Computed values

compound  case  theory  remark  result
amorphous SiO2 with 4.1 OH per nm²  reaction O-H* + MoO2Cl2 → O-MoO2Cl* + HCl at a full inhibitor layer of butyltrihydroxysilane (bound by Si(nBu)(OH)3 + H* → SiC4H11O2* + H2O; 2.8 per nm²), less one molecule per cell,, 1.45 nm² cell, gas at 10 Pa  transition-state theory on rev-vdW-DF2//r2SCAN+rVV10  not checked against measurements; one patch of a glass that a learned potential made; the slab has a lower form; with estimated vibrations  Arrhenius E_a of the reaction from the adsorbed state at 400 °C 0.42 eV; decadic logarithm of the rate coefficient in s⁻¹ for reaction out of the adsorbed state at 400 °C 10.1; log10 of the backward rate constant (s⁻¹) at 400 °C 9.6; log10 of the reaction probability at 400 °C -2.6
amorphous Si3N4 with 4.3 NH2 and 4.3 NH per nm²  reaction N-H* + TiBr4 → N-TiBr3* + HBr, 1.16 nm² cell, gas at 10 Pa  transition-state theory on ωB97M-V//r2SCAN+rVV10  r2SCAN+rVV10 missed its lab check on sticking probabilities; includes a surface proton's move; its edge-sharing tetrahedra may be unusually reactive; one patch of a glass that a learned potential made; the saddle may be that of another motion; the slab has a lower form  Arrhenius E_a of the reaction from the adsorbed state at 250 °C 1.36 eV; decadic logarithm of the rate coefficient in s⁻¹ for reaction out of the adsorbed state at 250 °C -0.1